Calculated properties

- L10 VIr, arsenic replacing vanadium, 1 in 16: rev-vdW-DF2 DOS near EF (about ±0.4 eV) 0.965 states/eV per atom